DFT results

According to r2SCAN+rVV10, CdSiS (space group P3m1) has a formation energy per atom of -0.02 eV per atom. At the HSE06 hybrid DFT level, InBiTa₂O₈ (space group No. 82) shows a formation energy per atom of -2.27 eV per atom. According to DFT-LDA, Ba4GaTaO8 (space group Cmmm) (remark: doubtful: it includes the strain energy of another functional's geometry) has a formation energy per atom of -3.05 eV per atom. At the DFT (PBEsol) level, ZnAu₅P (space group No. 123) shows a formation energy per atom of 0.02 eV per atom.